Task: estimate the DFT-PBEsol result for 2H-ZnS (initially wurtzite) (remark: doubtful: it includes the strain energy of another functional's geometry).
Answer: E − E(P63mc, form 1) 1.94 meV atom⁻¹

Q: What does DFT-PBEsol give for C1 Si1 (P-6m2, hexagonal) (remark: doubtful: it includes the strain energy of another functional's geometry)?
A: The E − E(P63mc, form 1) is 1237 meV atom⁻¹.